Calculated properties

According to HSE12, In-site Pb (site 2 of 2) in SnIn2Ni6Sb (space group P2, No. 3) (1 in 6) has a density of states within about 0.4 eV of the Fermi energy of 0.337 states/eV per atom.